crystal; space group; system; measured; method; remark; result
RuNiSi4; P4/mmm; -; -; DFT (PBE); without LO-TO splitting; maximum zone-center phonon frequency (no LO-TO splitting) 377 1/cm
ReAg2Cl6; R-3; sheet, 2 layers; -; HSE06@PBE; -; net spin moment 0.33 Bohr magnetons per atom
ε-tantalum nitride; P-62m; -; TaN (hexagonal): formation enthalpy = -251 kJ/mol (298 K); AM05; doubtful: it includes the strain energy of another functional's geometry; enthalpy of formation -1.47 eV atom⁻¹
LiAlS2; R3m; -; -; DFT (PBE); -; "length of lattice vector a 3.796 Å; unit-cell parameter c 19.48 Å; calculated density 2.008 g/cm^3; ⟨d_NN⟩ 2.247 Å; average bond length from S to its 4 closest atoms 2.365 Å"
calcium hydride fluoride; F-43m; -; -; DFT (r2SCAN); -; computed minimum direct energy gap 5.545 eV
Al3GaSb4; P-43m; -; -; SCAN; doubtful: it includes the strain energy of another functional's geometry; alloy formation enthalpy from the F-43m parent compounds GaSb and AlSb 2.748 meV/atom
Ge3Si3C2; R3m; -; -; LAK; -; average DOS within approximately ±0.4 eV of the Fermi level 0.124 states/eV per atom
Hf4AgIn; C2/m; (100) slab, film thickness 5.8 Å; -; rSCAN; -; average DOS within approximately ±0.2 eV of the Fermi level 2.309 states/eV per atom